Computed values

crystal, space group, method, result
yttrium rhodium arsenide YRh₆As₄, "P6̄m2, No. 187", r²SCAN with spin-orbit coupling, average spin splitting at the Fermi level (r2SCAN) 26 meV
hafnium tritelluride (HfTe₃), "P2₁/m, No. 11", "r²SCAN, for the best-conducting or the mean polarisation", lowest plasmon excitation energy (polarization-averaged or polarized along the best-conducting direction) 18.07 eV